DFT results

Task: estimate the RPA@r2SCAN result for Ca2PtB (R3m).
Answer: formation enthalpy -0.4 eV per atom

Q: What does PBEsol give for Sr2AgAuO4 (C2/m, monoclinic)?
A: The formation enthalpy is -1.6 eV per atom.